First-principles data

Calculations on Zn3SSe2 in I-4m2 (-1% strain applied along the [001] axis) with PBE0@PBE yield a computed bandgap energy of 3.3 eV.
With PBEsol, we obtain for CrMoLi4O8 in Amm2 (uniaxial strain ∥ [010]: -2.4%, transverse dimensions constant) (remark: doubtful) an average electron effective mass of 4.87 m_0.
Calculations on InAgBr2 in P-3m1 ((0001) biaxial strain, ε = +1.5%) with B3LYP yield a computed smallest direct gap of 2.908 eV.
With PBEsol, we obtain for In6GaAlN8 in P3m1 (-4.5% uniaxial strain along [0001], other dimensions held) (remark: doubtful) a strain energy of 24.34 meV/atom.